compound; space group; system; measured; theory; remark; result
the reaction CH3CH2CH3* → CH3CH2CH2* + H* on Rh(111); -; -; -; RPBE//rev-vdW-DF2; the reactant is unbound in this method, so this means little; transition-state energy relative to the adsorbed reactant 0.86 eV
Mo(110) (clean surface); -; "C atom (in CH2O; bonded to 2 H and O, and to 2 Mo of the surface) of the adsorbed product of the step OMe* → H2C=O* + H* (earlier: OMe is adsorbed alone), at a coverage of 0.89/nm²"; -; RPBE ΔSCF on r2SCAN+rVV10 geometries; "not checked against measurements; the product may have lower forms"; core-level C 1s binding-energy shift (relative to C bonded to 3 H and O in gaseous MeOH, after adding the adsorbate-free surface's work function) -2.69 eV
polar orthorhombic (Pca21) Hf0.5Zr0.5O2 with Y on 3.12% of the cation sites, Gd on 3.12% of the cation sites and compensating vacancies on 1.56% of the O sites; -; stress-free, one quasi-random Hf15Zr15YGdO63 cell, uniform polarization reversal with the polar and spacer layers swapping roles; -; HSE06 on r2SCAN+rVV10 geometries; 4f levels left out; calculated VBM–CBM gap (at the transition state) 5.17 eV
aqueous cleavage of the Si-N bond of SiCl(OH)2-NHSiH3 (a cluster model of nitride with leftover Cl) by F⁻; -; 1 M etchant, 3 more waters treated explicitly, associative channel; -; B3LYP-D4/C-PCM; "this method missed its lab check; a lower path may exist; ωB97M-V's Si-N barriers are far below those from measured etch rates"; ΔG at 25 °C from the lower to the upper of the two points defining the ωB97M-V barrier 80.2 kJ mol⁻¹
second transition state in the aqueous cleavage of the Si-F bond of Si(OSiH3)3-F (a cluster model of fluorinated SiO2) by OH⁻; -; "3 further explicit waters, etchant at 1 mol/L, associative path; at this point: Si-F breaks"; -; ωB97M-V/SMD//B3LYP-D4; -; "Wiberg bond order (WBO) of the silicon–fluorine bond to the leaving group 0.24; net atomic charge of the silicon centre from intrinsic atomic orbitals 1.90 e; IAO-derived partial atomic charge on the F being displaced -0.64 e"
a-InGaZnO4 (cooling rate 3 K/ps); -; O atom (bonded to 1 In, 1 Ga and 1 Zn at 1.78 to 2.11 Å), defect-free quenched configuration #8; -; LAK on r2SCAN geometries; "such values missed their lab check; a learned potential made the glass"; ¹⁷O quadrupolar coupling constant C_Q -4.42 MHz
substrate-free TiO2 film (tetragonal rutile, P42/mnm) with (001) orientation and 10 layers of cations; -; 2 by 2 cell, each surface having taken up 2 H2O for every 84 Å²; -; r2SCAN+rVV10; not checked against measurements; "effective coordination number in cation layer 1 from the surface, averaged over both faces 4.3; effective coordination number in cation layer 2 from the surface, averaged over both faces 4.5; effective coordination number in cation layer 3 from the surface, averaged over both faces 5.5; effective coordination number in cation layer 4 from the surface, averaged over both faces 5.6; effective coordination number in cation layer 5 from the surface, averaged over both faces 5.8"
cluster of 4 Al atoms on the clean Ti termination of TiN(111); -; most favorable adsorption geometry found, cluster unreacted with the surface; -; PBEsol; "the same calculation in r2SCAN+rVV10 missed its lab check; a larger cell may hold a lower, longer shape; the slab's magnetism may be an artefact"; "E_b/n relative to isolated adatoms (positive = attractive) 0.46 eV; dissociation energy for loss of one atom as an isolated adatom 0.51 eV; energy per atom above the bulk-metal reference -0.51 eV; binding energy per atom relative to free atoms (positive = bound) 4.32 eV; dissociation energy into adsorbed 2-atom and 2-atom clusters 1.05 eV"
monoclinic HfO2; P21/c; Rh on Hf's site, net spin 1 μB at charge -2 and 0 μB at charge -3, in a metastable form at charge -2; -; HISS; -; "offset ΔQ of the potential energy curve minima for charge states -2 and -3 2.74 amu^½ Å; maximum atomic displacement between charge states -2 and -3 0.20 angstrom"
LaNi2B2C; I4/mmm; -; a = 3.801 Å (298 K); r2SCAN; -; "a-axis lattice constant 3.777 angstrom; lattice parameter c 9.790 angstrom"
initially unpassivated silver (111) surface with iodine adsorbed to an areal density of 3.5 atoms/nm²; -; reaction HI(g) → I(surface) + 1/2 H2(g), in-plane supercell area: 0.86 nm2; -; r2SCAN+rVV10; this method missed its lab check; avg. reaction energy, zero to current coverage -1.82 eV
amorphous indium gallium zinc oxide with an atomic ratio of In:Ga:Zn = 5:1:3; -; "In atom (bonded to 5 O; to 6 O without the defect; 2.51 Å from the defect) at an O vacancy holding one H (charge +1; as H on metal; the missing O was bonded to 3 In and 1 Zn; nearest metals In at 2.0 Å, In at 2.4 Å, In at 2.5 Å, Zn at 2.9 Å and In at 3.4 Å)"; -; LAK on r2SCAN geometries; "such values missed their lab check, which had only other elements; a learned potential made the glass; the structure isn't a minimum in HSE06"; nuclear quadrupole interaction constant C_Q(¹¹⁵In) -95 MHz
amorphous SiO2 with a surface concentration of 1.4 free –OH sites/nm²; -; etch step (*O)3SiF + HCl(g) → (*O)2SiClF + *OH (HCl breaking the Si-O back bond), fourfold-coordinated Si, initially 1.58 Å from F and 1.63/1.63/1.65 Å from its O neighbors, 1.65 Å bond dissociates, 1.45 nm² simulation cell; -; HSE06-D3(BJ)//r2SCAN+rVV10; "one patch of a glass that a learned potential made; one site of one small amorphous model; other bonds change too; the surface is metastable, as it has a lower form"; "calculated thin-slab bandgap (transition state, surface states included) 6.03 eV; calculated E_g of the thin slab with adsorbed products, surface states included 6.98 eV"
Ge-substituted rutile TiO2 (1 Ge_Ti per 8-f.u. cell); -; P1 structure, (101) film constrained to the MoO2 lattice, directions refer to the ideal rutile unit cell; -; PBEsol; "the same calculation in r2SCAN+rVV10 missed its lab check; the cell is polar, so this may be a frozen ferroelectric's response; r2SCAN+rVV10 missed a lab check of how strain shifts anatase's soft mode; undoped rutile TiO2 comes out much too soft"; "polar soft-mode frequency ω_SM along a 83 cm⁻¹; soft-mode frequency along the b axis 101 cm⁻¹; soft phonon frequency for polarization along c 110 cm⁻¹; soft-mode share of the a-axis lattice permittivity 0.37; soft-mode share of the b-axis lattice permittivity 0.47; ratio of the soft-mode dielectric strength to the ionic permittivity along c 0.46"
Ru(0001) (clean surface); -; "O atom (in Cl3MoO; bonded to Mo, and to Ru of the surface) of the adsorbed product of the step MoOCl4 → MoOCl3* + Cl*, at a coverage of 0.99/nm²"; -; r2SCAN ΔSCF on r2SCAN+rVV10 geometries; "its lab check passed, but had no case like this; the product may have lower forms"; oxygen 1s electron binding energy below the Fermi level after calibration against a single experimental peak 529.90 eV
GeH(GeH3)2-SiH3(aq); -; reactant, before attack at the bond written as a dash; -; ωB97M-V/SMD//B3LYP-D4; -; "Wiberg bond order (WBO) of the germanium–silicon bond to the leaving group 1; net atomic charge of the germanium centre from intrinsic atomic orbitals -0.03 e; IAO-derived partial atomic charge on the Si being displaced 0.44 e; HOMO eigenvalue -9.323 eV; LUMO eigenvalue (state may have diffuse character) 1.135 eV"
amorphous indium-gallium oxide (1:5 In:Ga); -; "Ga atom (bonded to 5 O; to 4 O without the defect; 3.24 Å from the defect) at an O vacancy (charge +2; the missing O was bonded to 3 Ga; nearest metals Ga at 2.0 Å, Ga at 2.2 Å, Ga at 2.3 Å, Ga at 3.2 Å and Ga at 3.9 Å)"; -; HSE06 on r2SCAN geometries; "such values missed their lab check; a learned potential made the glass; the sign means little, as η is near 1"; ⁷¹Ga quadrupolar coupling constant C_Q -19.3 MHz
SrPd4B; Pnma; r²SCAN meta-GGA geometry, axes labelled c, a, b from longest to shortest; -; PBEsol + Boltzmann transport with a constant mean free path; not checked against measurements; "three-axis-averaged transverse orbital Δρ/ρ(0) at Bℓ = 100 T nm (ℓ the mean free path) 3.5 %; three-axis-averaged transverse orbital Δρ/ρ(0) at Bℓ = 1000 T nm (ℓ the mean free path) 95 %; longitudinal Lorentz-force magnetoresistance Δρ/ρ_0 (three-axis mean, B × mean free path = 100 T nm) 2.0 %; longitudinal Lorentz-force magnetoresistance Δρ/ρ_0 (three-axis mean, B × mean free path = 1000 T nm) 41 %"
the gas-phase reaction AsH2(OiPr) → AsH2(OH) + propene; -; -; -; CCSD(T)//PBE0-D3(BJ); not checked against measurements; enthalpy of activation at 298 K (one step) 253.5 kJ mol⁻¹
2H-AlN; -; Au dopant on an Al site, lowest-energy configuration for each charge state; -; HSE06; not checked against measurements; "(-/2-) level relative to the valence band maximum 2.75 eV; pressure dependence of the (-1/-2) level above E_V, d(E_T − E_V)/dP 9 meV/GPa; pressure coefficient of the depth of the (-1/-2) charge transition level below the conduction band edge 34 meV/GPa"
the gas-phase reaction GeH3Cl → GeH2Cl + H; -; -; -; a collision-limit estimate on r2SCAN-D4//PBE0-D3(BJ); not checked against measurements; "upper bound on log10(k∞/s⁻¹) at 200 °C -19.7; upper bound on log10(k∞/s⁻¹) at 300 °C -13.2; upper bound on log10(k∞/s⁻¹) at 400 °C -8.7"
amorphous indium-gallium oxide (1:1 In:Ga); -; "O atom (bonded to 3 In; 2.71 Å from the defect) at an O vacancy holding two H (charge 0; as two H on metals; the missing O was bonded to 2 In and 1 Ga; nearest metals Ga at 1.9 Å, In at 2.1 Å, In at 2.2 Å, Ga at 3.6 Å and In at 3.7 Å)"; -; r2SCAN; "not checked against measurements; a learned potential made the glass; with the core hole its sign may differ"; "O 1s binding energy shift in the initial-state approximation, relative to the O mean in the pristine film -0.26 eV; initial-state O 1s core-level shift (CLS) from the same atom's binding energy in the pristine structure 0.21 eV"
substrate-free Hf0.5Zr0.5O2 film 8 cation layers thick, cut parallel to the (011) plane of the monoclinic P21/c crystal; -; alternating Hf/Zr planes, under -3% in-plane biaxial strain, no adsorbates; -; HSE06 on r2SCAN+rVV10 geometries; "this method missed its lab check; the k-mesh can miss a band edge"; "bulk-based ionization potential (IP) of the surface with higher E_vac 8.35 eV; IP (bulk VBM, lower-vacuum-level side) 8.25 eV"
SiIN(C(CH3)(NCH(CH3)2))(CH(CH3)2) adsorbate on CoSi2(111) with silicon termination; -; -; -; rev-vdW-DF2; -; "shortest N–Si bond length between adsorbate and surface 1.95 angstrom; shortest Si–Co bond length between adsorbate and surface 2.19 angstrom; shortest bond from adsorbate Si to surface Si 2.31 angstrom; longest intra-adsorbate C-C bond length 1.53 angstrom; longest intra-adsorbate C-N bond length 1.50 angstrom; intra-adsorbate N–Si bond length 1.82 angstrom"